Simulation summary

single molybdenum adatom on Co(0001) whose surface layer is a quarter Sb by RPBE (remark: the adatom is metastable, as it's lower once it enters or rearranges the surface; the added element's arrangement is assumed) => minimum adatom–Co distance in the ground-state adsorption geometry 2.32 angstrom, adatom z coordinate at its ground-state site, with the clean surface's topmost atom at z = 0 0.81 angstrom, Bader charge at the preferred adsorption site 0.37 e, absolute value of the Hirshfeld-projected spin moment on the adatom, most stable site 0.68 μ_B